Task: estimate the r2SCAN+rVV10, against HSE06's band edges result for interstitial Co in AgCuInGaTe4 (space group I-4).
Answer: defect donor level below the conduction band edge 0.36 eV and deepest defect level measured from the nearest band edge 0.36 eV

Task: estimate the r2SCAN+rVV10, against HSE06's band edges result for a Bi dopant on a Se site in orthorhombic Mg2CdSeS2 (space group Cmc21, No. 36).
Answer: defect donor level below the conduction band edge 2.03 eV

Task: estimate the r2SCAN, against HSE06's band edges result for Tc on Ta's site in ferroelectric LiTaO3 (space group R3c).
Answer: defect donor level below the conduction band edge 2.87 eV, acceptor level above the VBM 2.73 eV and deepest defect level measured from the nearest band edge 2.66 eV

Task: estimate the r2SCAN, against HSE06's band edges result for a Ni dopant on a Si site in 3C-SiC (space group F-43m, No. 216).
Answer: defect donor level below the conduction band edge 1.32 eV and deepest defect level measured from the nearest band edge 0.91 eV

Q: What does r2SCAN, against HSE06's band edges give for interstitial Cu in alpha-SrSiO3 (space group C2/c)?
A: The defect donor level below the conduction band edge is 1.54 eV, the deepest defect level measured from the nearest band edge is 1.54 eV and the acceptor level above the VBM is 4.88 eV.

Q: What does r2SCAN+rVV10, against HSE06's band edges give for a Sn dopant on a Te site in B3 MgTe?
A: The defect donor level below the conduction band edge is 2.43 eV, the acceptor level above the VBM is 1.96 eV and the deepest defect level measured from the nearest band edge is 1.37 eV.

Task: estimate the r2SCAN, against HSE06's band edges result for an interstitial Cu atom in monoclinic Mg2ZrO4 (space group C2/m, No. 12).
Answer: defect donor level below the conduction band edge 1.08 eV, deepest defect level measured from the nearest band edge 2.54 eV and acceptor level above the VBM 4.49 eV

Task: estimate the r2SCAN, against HSE06's band edges result for a N dopant on an O site in monoclinic La2O2(O2) (space group C2/m, No. 12).
Answer: defect donor level below the conduction band edge 3.30 eV, acceptor level above the VBM 2.78 eV, deepest defect level measured from the nearest band edge 2.50 eV, defect-related photoluminescence (PL) peak energy 1.70 eV and classical barrier for nonradiative carrier capture 0.68 eV

Task: estimate the r2SCAN, against HSE06's band edges result for an interstitial Cu atom in langasite-type Ba3Ga3NbSi2O14.
Answer: defect donor level below the conduction band edge 0.80 eV, deepest defect level measured from the nearest band edge 2.27 eV and acceptor level above the VBM 4.40 eV

Task: estimate the r2SCAN, against HSE06's band edges result for an interstitial Na atom in trigonal Sr3Ga3SbSi2O14 (space group P321, No. 150).
Answer: defect donor level below the conduction band edge 0.80 eV, acceptor level above the VBM 4.85 eV and deepest defect level measured from the nearest band edge 0.80 eV

Q: What does r2SCAN+rVV10, against HSE06's band edges give for an interstitial Cl atom in tetragonal Ga4SnSb2Te (space group I-42m, No. 121)?
A: The defect donor level below the conduction band edge is 0.15 eV, the acceptor level above the VBM is 0.64 eV and the deepest defect level measured from the nearest band edge is 0.15 eV.

Q: What does r2SCAN, against HSE06's band edges give for an interstitial Ni atom in rhombohedral La3YO6 (space group R-3, No. 148)?
A: The defect donor level below the conduction band edge is 1.93 eV, the deepest defect level measured from the nearest band edge is 2.44 eV and the acceptor level above the VBM is 4.83 eV.

Q: What does r2SCAN, against HSE06's band edges give for an interstitial Co atom in y-Y2Si2O7?
A: The defect donor level below the conduction band edge is 2.03 eV, the acceptor level above the VBM is 5.72 eV and the deepest defect level measured from the nearest band edge is 3.11 eV.

Task: estimate the r2SCAN+rVV10, against HSE06's band edges result for interstitial Na in alacranite (As8S9) (space group P2/c).
Answer: defect donor level below the conduction band edge 0.46 eV, acceptor level above the VBM 2.13 eV and deepest defect level measured from the nearest band edge 0.46 eV

Task: estimate the r2SCAN, against HSE06's band edges result for a Ni dopant on a B site in β-SiB3.
Answer: defect donor level below the conduction band edge 1.24 eV, acceptor level above the VBM 1.39 eV and deepest defect level measured from the nearest band edge 0.94 eV

Q: What does r2SCAN, against HSE06's band edges give for a Cu dopant on a Ca site in tetragonal Ca2Ge7O16 (space group P-4b2, No. 117)?
A: The defect donor level below the conduction band edge is 4.18 eV, the acceptor level above the VBM is 3.60 eV and the deepest defect level measured from the nearest band edge is 1.46 eV.